RbAlP (C2/m, no. 12) was studied in TASK, where its hole mass (harmonic mean over directions) equals 0.551 m_e.